DFT results

GW (G₀W₀@PBE) run on magnesium iodide (MgI2) (P63/mmc, No. 194) finished: theoretical smallest direct gap = 3.341 eV